First-principles data

At the DFT (r2SCAN) level, Zr8Pd3Ag in P4/mmm shows a mean Bader charge (Pd) of -1.54 e and a mean Bader charge (Ag) of -1.18 e.
According to DFT (r2SCAN), YHf3Pd12 in P4/mmm has a mean Bader charge (Y) of 1.72 e, a mean Bader charge (Hf) of 1.84 e and a mean Bader charge (Pd) of -0.60 e.
According to DFT (r2SCAN), TiNbGaAl in Pmmm, orthorhombic has a mean Bader charge (Ti) of 1.06 e, a mean Bader charge (Nb) of 0.01 e, a mean Bader charge (Ga) of -1.17 e and a mean Bader charge (Al) of 0.09 e.
At the DFT (r2SCAN) level, Mn3GeC in I4/mcm, tetragonal shows a mean Bader charge (Mn) of 0.71 e, a mean Bader charge (Ge) of -0.61 e and a mean Bader charge (C) of -1.51 e.
According to DFT (r2SCAN), Zr4IrAu in F-43m, cubic has a mean Bader charge (Zr) of 1.18 e, a mean Bader charge (Ir) of -2.74 e and a mean Bader charge (Au) of -2.00 e.
At the DFT (r2SCAN) level, LiNb3O8 in P2_1/c, monoclinic shows a mean Bader charge (Li) of 0.92 e, a mean Bader charge (Nb) of 2.88 e and a mean Bader charge (O) of -1.19 e.
According to r2SCAN+rVV10, NH3BH3 in Cmc2_1, orthorhombic has a mean Bader charge (N) of -1.31 e, a mean Bader charge (H) of -0.10 e and a mean Bader charge (B) of 1.93 e.
According to DFT (r2SCAN), Sc3Pd7 in C2/m, monoclinic has a mean Bader charge (Sc) of 1.63 e and a mean Bader charge (Pd) of -0.70 e.